Calculated properties

According to DFT-HSE06, substitutional silver on the copper site (Ag(Cu)) in VAu6Cu (Pmmm, #47) (1/4 substitution) (remark: doubtful: it includes the strain energy of another functional's geometry) has a substitution energy of -0.11 eV.